Simulation summary

## SiH3(NEt2) adsorbed on α-quartz SiO2(0001) with 9.7 geminal silanols per nm², adsorbed as the whole molecule, 0.70 per square nanometre
HSE06-D3//r²SCAN+rVV10 results
remark: the same calculation in r2SCAN+rVV10 missed its lab check
adsorbate binding energy E_b (more negative = stronger binding): -0.68 eV